Computed values

V<sub>2</sub>AlC/Ge(111) by r²SCAN => interfacial energy 0.44 J/m2